Crystal & Space group & System & Functional & Result \\
\hline
Ba(ClO$_{3}$)$_{2}$ & Fdd2 & - & DFT (r2SCAN) & specific heat at constant volume at 298 K 0.532 J g⁻¹ K⁻¹ \\
Fe7Pt & Im-3m & - & DFT (r2SCAN) & average Fe vibrational frequency ω$_{av}$ 218 cm-1; average Pt vibrational frequency ω$_{av}$ 140 cm-1 \\
Al$_{2}$TeS$_{2}$ & I4$_{1}$md & - & r2SCAN+rVV10 & rms vibrational amplitude of aluminum along a single axis at T = 298 K 0.105 Å; rms vibrational amplitude of tellurium along a single axis at T = 298 K 0.125 Å; rms vibrational amplitude of sulfur along a single axis at T = 298 K 0.103 Å \\
SrAl$_{2}$Si$_{2}$ & P$\bar{3}$m1 & - & DFT (r2SCAN) & vibrational free energy at 50 K 43 meV per atom; vibrational free energy at 100 K 41 meV per atom; vibrational free energy at 200 K 28 meV per atom; vibrational free energy at 298 K 5 meV per atom; vibrational free energy at 600 K -106 meV per atom; vibrational free energy at 1000 K -311 meV per atom \\
Sc$_{2}$RuIn & P4/mmm & 3d5/2 core orbital of indium & hybrid DFT (HSE06) & core-level binding energy referenced to the Fermi level 441.14 eV \\
ScOF & P2$_{1}$/c & - & DFT (r2SCAN) & ω$_{LO}$,max 794 cm-1 \\
YCuZnAs₂ & P3m1 & - & DFT (r2SCAN) & V/N 19.5 A^3/atom \\
ZnRh2O4 & Fd-3m & - & DFT (r2SCAN) & highest phonon frequency ω$_{max}$ 628 cm-1; maximum ω$_{LO}$(Γ) 626 cm-1; phonon band center 385 cm-1; Debye temperature from the mean lattice vibrational frequency 739 K; widest gap in the phonon density of states 55 cm-1; ZPVE 71.6 meV per atom \\
Ac$_{2}$O$_{3}$ & P$\bar{3}$m1 & - & DFT (r2SCAN) & avg. on-site spring constant k of Ac 195 N/m; avg. on-site spring constant k of O 105 N/m \\
AgPtSbO$_{6}$ & P$\bar{3}$1c & - & DFT (r2SCAN) & vibrational free energy at 50 K 67 meV per atom; vibrational free energy at 100 K 65 meV per atom; vibrational free energy at 200 K 55 meV per atom; vibrational free energy at 298 K 38 meV per atom; vibrational free energy at 600 K -50 meV per atom; vibrational free energy at 1000 K -221 meV per atom \\
beta′-MoO3 & P21/c & holes & r2SCAN with spin–orbit coupling & thermopower S with 1e+18 carriers/cm³ at 900 K 819 uV/K; thermopower S with 1e+19 carriers/cm³ at 900 K 621 uV/K; thermopower S with 1e+20 carriers/cm³ at 900 K 422 uV/K; thermopower S with 1e+21 carriers/cm³ at 900 K 226 uV/K \\
anti-K2NiF4-type Sr$_{4}$P$_{2}$O & - & conduction electrons & r2SCAN with spin–orbit coupling & thermopower S with 1e+18 carriers/cm³ at 900 K -512 uV/K; thermopower S with 1e+19 carriers/cm³ at 900 K -316 uV/K; thermopower S with 1e+20 carriers/cm³ at 900 K -141 uV/K \\